## LiRhSe$_{2}$ (lithium rhodium selenide) in P$\bar{3}$m1, under 8 GPa pressure
PBE0 results
calculated band gap: 1.74 eV